DFT results

Zr substituting for Rh at the Σ5 (310)[001] symmetric tilt grain boundary in CsCl-type RhAl, one solute atom per 0.84 nm² by DFT (PBEsol) (remark: not checked against measurements) → E_seg,min (from a substitutional site in bulk RhAl, negative if bound) -2.56 eV